Simulation summary

With r²SCAN, we obtain for hexagonal LaIr<sub>3</sub>Al<sub>2</sub> [No. 191] a formation energy of -0.92 eV per atom. With r2SCAN+rVV10, we obtain for the (10-10) surface of trigonal Li<sub>3</sub>ErCl<sub>6</sub> [No. 150] an adsorption energy of CO by the try's functional of -0.68 eV.